DFT results

SnSb2Se2Te2, sheet, two layers, turned 180°, Te over Se | HSE06@PBE | calculated minimum direct energy gap: 0.377 eV
cadmium(II) chloride, nanosheet, two monolayers in the same orientation, chlorine above chlorine | r2SCAN+D3(BJ) | calculated minimum direct energy gap: 4.511 eV
InGaSeTe, sheet, two layers, parallel, Se over Ga | HSE06@PBE | calculated minimum direct energy gap: 1.718 eV
Ge₂Sb₂S₅, nanosheet, bilayer, one layer rotated by 180°, S over deeper-lying S | PBE0@PBE | calculated minimum direct energy gap: 1.336 eV
BiSbSeTe₂, nanosheet, parallel bilayer, Te-on-Bi stacking | PBE+D3 | calculated minimum direct energy gap: 0.412 eV
cadmium(II) fluoride, nanosheet, two stacked monolayers, same orientation, fluorine above deeper-lying fluorine | DFT (LDA) | calculated minimum direct energy gap: 3.187 eV
PbI2, sheet, two layers, parallel, I over I | HSEsol | calculated minimum direct energy gap: 3.305 eV
BiSbSe₂Te, nanosheet, 180°-twisted bilayer, Se-on-Te stacking | PBE+D3(BJ) | calculated minimum direct energy gap: 0.665 eV